{"compound": "Hf4BO3", "space_group": "Pm-3m", "system": "on the lattice of Hf4BN3", "method": "revTPSS", "density of states N(E) averaged over approximately EF ± 0.2 eV [states/eV per atom]": 0.429}
{"compound": "ScSbSTe2", "space_group": "Cm", "method": "SCAN", "remark": "doubtful: it includes the strain energy of another functional's geometry", "ΔHf [eV atom⁻¹]": -0.44}
{"compound": "TaNb5Mo6", "space_group": "Immm", "system": "+3% biaxial strain in the (100) plane", "method": "PBEsol", "average volume per atom [Å^3/atom]": 16.8}
{"compound": "NaCuSe", "space_group": "Cmme", "system": "+2% biaxial strain in the (001) plane, other dimensions held", "method": "HSE06", "calculated band-gap energy [eV]": 2.77}